According to r2SCAN, a C$_\text{N}$ center (next to 4 In and 2 Sc) in scandium indium aluminum nitride Sc$_{3}$In$_{2}$AlN$_{6}$ [P2/m] (x_C = 16.7%) (remark: doubtful) has a calculated widest band gap in the vicinity of the Fermi level of 0.393 eV.
In experiments on CaO (Fm-3m), the band gap is 6.9 eV (direct, from optical data). At the revM11 level, rock-salt CaO shows a calculated widest band gap in the vicinity of the Fermi level of 10.89 eV and a calculated E$_{LUMO}$ − E$_{HOMO}$ of 10.89 eV.
At the r2SCAN level, a Br$_\text{Se}$ center in silver zinc aluminum selenide AgZn$_{2}$AlSe$_{4}$ [I$\bar{4}$2m] (substituted fraction x = 1/16) shows an a of 5.868 Å, a c of 11.26 Å, an avg. dopant–NN distance (4 neighbors) of 2.763 Å and a relative change in mean atomic volume of 2.359 %.
According to HSEsol, the Sc-Zn-Ga compound Sc$_{3}$Zn$_{7}$Ga$_{2}$ [C2/m] has a calculated bandgap energy of 0.00 eV.
According to BLYP, Tl substituting for Si (site 1 of 2) in B3Si [Imma] (1 in 16) (remark: doubtful: it includes the strain energy of another functional's geometry) has a substitution energy of 3.11 eV.
At the MEAM (force field) level, the Pd-Ni compound PdNi$_{4}$ [I4/mmm] shows a wavenumber of the lowest-lying optical phonon at the Brillouin zone centre (negative if imaginary) of 108.3 cm-1.
According to HSE06, the (010) surface of Sc3CoCu2 [Cmmm] (6.7 Å film) has a magnetic moment of 0.01 μ_B/atom.
At the PBEsol+DMFT level, the (100) facet of lanthanum nickel bismuth arsenide LaNi$_{2}$BiAs [P4/nmm] (d$_{slab}$ = 4.4 Å) shows a largest persistent d-electron local moment in the paramagnet of 0.131 Bohr magnetons, a maximum equal-time d-shell moment of 1.020 Bohr magnetons and a quasiparticle mass enhancement factor m*/m$_{b}$ of 1.335.
At the r²SCAN+SOC level, BaAl$_{4}$SeS$_{6}$ [P1] (middle pair) (remark: doubtful: it includes the strain energy of another functional's geometry) shows a pair association energy (negative favors association) of -0.023 eV.
At the PBEsol level, a V$_\text{K}^{0}$ center in KIn$_{2}$ClBr$_{2}$ [I4/mmm] (30-atom supercell, elemental reference states) shows an energy of formation of 2.73 eV.
According to r2SCAN, the (101) facet of Ca-Mg-Ag compound Ca$_{3}$MgAg$_{2}$ [P4/mmm] (d$_{slab}$ = 10.4 Å) has a mean NN distance of 3.151 Å, a z$_{max}$ − z$_{min}$ of the slab's atomic positions of 9.139 Å and a min. internuclear distance of 2.985 Å.
According to PET-MAD-S 1.6+D3(BJ) (machine-learned potential), a sheet of Sb6S4Te5 [C2/m] (1 layer) has a cleavage energy E$_{cl}$ of 0.34 J m⁻².
At the BEEF-vdW level, the (10$\bar{1}$1) facet of ruthenium iridium oxide Ru$_{2}$IrO$_{6}$ [P$\bar{3}$m1] (d$_{slab}$ = 11.2 Å) shows a mean density of states in a window of roughly ±0.2 eV centred on E$_{F}$ of 0.336 states/eV per atom.
At the PET-OMAD-S (machine-learned potential) level, the Ba-Pt-Zn compound BaPtZn$_{3}$ [I4mm] shows a wavenumber of the lowest-lying optical phonon at the Brillouin zone centre (negative if imaginary) of 63.59 cm-1.
According to PBEsol, MgZn$_{5}$S$_{3}$Se$_{3}$ [Cm] has a bulk modulus B of 67 GPa.
At the rVV10 level, a freestanding sheet of hafnium tin sulfide HfSn$_{2}$S$_{6}$ [P$\bar{3}$1m] (thickness of 2 layers) (remark: doubtful: the cells may differ in a second way, such as a distortion that only some of them made, so their differences needn't come from the stated change) shows an ionization potential (IP) of 6.83 eV.